Simulation summary

Formula & Space group & Method & Theoretical energy gap [eV] \\
\hline
C$_{4}$H$_{6}$N$_{2}$Te$_{3}$ & P2$_{1}$/c, No. 14 & PBEsol+D3(BJ) & 1.45 \\
BaSb & P-62m & HSE & 0.71 \\
KCuBi$_{2}$O$_{2}$S$_{2}$ & P$\bar{4}$m2, No. 115 & LDA & 0.84 \\
In$_{3}$B$_{4}$N$_{4}$P$_{3}$ & R3m, No. 160 & rev-vdW-DF2 & 0.00 \\